DFT results

We ran r2SCAN on Ge on Ta's site in amorphous Ta50C25N25 (mean over sites) (remark: not checked against measurements; a learned potential made the glass; only 2 sites gave a value; sites were chosen for an easy hop of the host's atom) and found that its defect-pair binding energy with a neighbouring V_Ta (positive: attractive, negative: repulsive) is -0.54 eV, its jump barrier into an adjacent tantalum vacancy is 0.19 eV and its vacancy-hop activation energy relative to Ta self-diffusion (migration barrier difference minus binding energy) is -0.32 eV.
We ran PBEsol on r2SCAN geometries on substitutional Re on the Ta site in amorphous Cu50Ta50 (mean over sites) (remark: not checked against measurements; a learned potential made the glass; only 1 site gave a value; sites were chosen for an easy hop of the host's atom) and found that its defect-pair binding energy with a neighbouring V_Ta (positive: attractive, negative: repulsive) is -0.57 eV and its jump barrier into an adjacent tantalum vacancy is 1.50 eV.